{"formula": "gaseous Ru(dmp)3", "case": "dmp: 3-dimethylaminopropyl", "xc": "PBE0-D3(BJ)", "shortest Ru–C bond distance between the central atom and a ligand [Å]": 2.057, "longest center-to-ligand Ru-C distance [Å]": 2.073, "shortest Ru–N bond distance between the central atom and a ligand [Å]": 2.454, "longest center-to-ligand Ru-N distance [Å]": 2.486, "central Ru atomic charge from intrinsic atomic orbitals [e]": 0.72, "q(Ru) of the central atom from Bader analysis [e]": 0.88}
{"formula": "gaseous Ru(allyl)2⁻", "case": "doublet, anion of: bis(allyl)ruthenium", "xc": "ωB97X-D3(BJ)", "min. Ru-C distance (centre to ligand) [Å]": 2.073, "largest Ru–C separation between centre and ligand [Å]": 2.162, "allyl-Ru-allyl angle [degrees]": 168}
{"formula": "gaseous Ru(PhEt)(C4H6)", "case": "C4H6: butadiene, PhEt: ethylbenzene", "xc": "PBE0-D3(BJ)", "shortest Ru–C bond distance between the central atom and a ligand [Å]": 2.119, "longest center-to-ligand Ru-C distance [Å]": 2.229, "central Ru atomic charge from intrinsic atomic orbitals [e]": 0.60, "q(Ru) of the central atom from Bader analysis [e]": 0.64}
{"formula": "gaseous Ru(chd)(CO)3", "case": "chd: 1,3-cyclohexadiene", "xc": "PBE0-D3(BJ)", "shortest center-to-ligand Ru-C bond length [Å]": 1.915, "d_max(Ru-C), central Ru to ligand C [Å]": 2.203, "net atomic charge of the central Ru (IAO analysis) [e]": 0.64, "q(Ru) from Bader analysis, central atom [e]": 0.76}
{"formula": "gaseous Ru(MeCp)2", "xc": "PBE0-D3(BJ)", "shortest center-to-ligand Ru-C bond length [Å]": 2.168, "d_max(Ru-C), central Ru to ligand C [Å]": 2.175, "net atomic charge of the central Ru (IAO analysis) [e]": 0.57, "q(Ru) from Bader analysis, central atom [e]": 0.61}
{"formula": "gaseous RuEt⁺", "case": "triplet, rearranged, cation of: ethylruthenium", "xc": "ωB97X-D3(BJ)", "closest Ru-C distance [Å]": 2.002}
{"formula": "gaseous RuCp(allyl)⁻", "case": "doublet, anion of: (allyl)(cyclopentadienyl)ruthenium", "xc": "ωB97X-D3(BJ)", "min. Ru-C distance (centre to ligand) [Å]": 2.047, "largest Ru–C separation between centre and ligand [Å]": 2.294, "Cp-Ru-allyl angle [degrees]": 158}
{"formula": "gaseous Ru(C2Me2)(CO)4", "case": "C2Me2: 2-butyne", "xc": "PBE0-D3(BJ)", "shortest Ru–C bond distance between the central atom and a ligand [Å]": 1.928, "longest center-to-ligand Ru-C distance [Å]": 2.195, "central Ru atomic charge from intrinsic atomic orbitals [e]": 0.57, "q(Ru) of the central atom from Bader analysis [e]": 0.76}